Task: estimate the SevenNet-l3i5 (machine-learned potential) result for the (110) surface of bcc Fe [Im-3m] (5.9 Å film).
Answer: surface formation energy 2.3 J/m²
In experiments on Fe (Im-3m), the mean surface energy is 1.95 J/m² (in ultra high vacuum or helium).

Task: estimate the PET-OMat-S (machine-learned potential) result for the (110) facet of Fe4Co [I4/m] (13.5 Å thick layer).
Answer: surface formation energy 2.6 J/m²